{"compound": "wurtzite GaN (0001) slab model (space group P63mc, 10 cation layers, no substrate)", "system": "no adsorbates", "method": "r2SCAN+rVV10", "remark": "not checked against measurements; the relaxation didn't fully converge; includes the effect of the field from its faces' net charge", "half the slab's total excess 2D stress along the 3.19 Å lattice vector (tensile positive) [N/m]": -2.43, "excess stress per surface transverse to the 3.19 Å cell edge (positive values tensile) [N/m]": -2.46, "magnitude of the excess shear stress per face along the 3.19 Å cell edge [N/m]": 0.02}